Calculated properties

At the r²SCAN+U+rVV10 level, HgFeI4 (I222) shows a ρ$_{calc}$ of 5.43 g cm⁻³ and a formation energy ΔE$_{cp}$ relative to the most competing phases of 25 meV atom⁻¹.